Simulation summary

| compound | space group | method | formation energy from the elements [eV per atom] |
|---|---|---|---|
| Ag2FeO3 | C2/m | r2SCAN+U | -0.8 |
| BaPb2IF5 | P4/nmm | r2SCAN+rVV10 | -2.9 |
| LiMnF3 | R3c | r²SCAN | -3.0 |
| cubic KCaF3 | - | vdW-DF-cx | -3.5 |
| Ca2Ni3F12 | R-3 | PBE+U | -2.8 |
| Os2OCl8 | P-1 | HSE06+D3 | -0.6 |
| NaBaYF6 | P-6 | r²SCAN | -4.0 |
| BaZn2P2 | P-3m1 | r2SCAN+rVV10 | -0.8 |
| Zr2Nb3Sb3 | P63/mcm | PBE | -0.2 |
| InSbSe3 | Pnma | r2SCAN+rVV10 | -0.5 |
| RbCuO2 | Cmcm | r2SCAN+rVV10 | -1.2 |
| Li2CoCrO4 | R-3m | r2SCAN+U | -2.0 |